First-principles data

We ran BEEF-vdW on N replacing B in tetragonal Mg2Rh5AlB2 (P4/mbm) (1 in every 8 substituted) and found that its density of states within about 0.4 eV of the Fermi level is 0.275 states/eV per atom.
When orthorhombic ordered Ge2.5Si1.5C (Imm2) is calculated with HSE06, the calculated band gap is 0.00 eV.
When a two-dimensional (2D) nanosheet of monoclinic AuSb2S2 (P21/m) (layer count 2) is calculated with r2SCAN+SOC (remark: doubtful: the k-mesh, or the interpolation on it, may be too coarse), the density of states within about 0.2 eV of the Fermi level is 0.214 states/eV per atom.
We ran r2SCAN on monoclinic La3AlTl3Sn2 (Cm) and found that its density of states within about 0.4 eV of the Fermi level is 0.334 states/eV per atom and its energy of mixing from La3Tl4Sn2 and La3Al4Sn2 in the C2/m structure is 27.57 meV/atom.
We ran r2SCAN on tetragonal Zr4RhGa (I422) and found that its volume is 19.9 Å³/atom.
We ran TPSS on Ni replacing Ru in trigonal SrRu2O6 (P-31m) (1 in every 6 substituted) and found that its calculated gap between filled and empty levels is 0.000 eV.
When monoclinic Hf4NiGe4 (110) (C2/m) (13.8 Å thin film) is calculated with BEEF-vdW (remark: doubtful: it includes the strain energy of another functional's geometry), the surface energy is 2.02 J/m2.
We ran HISS on Ga replacing Sn in Cr3Si-type Mo3Sn (1 in every 8 substituted) and found that its density of states within about 0.4 eV of the Fermi level is 0.425 states/eV per atom.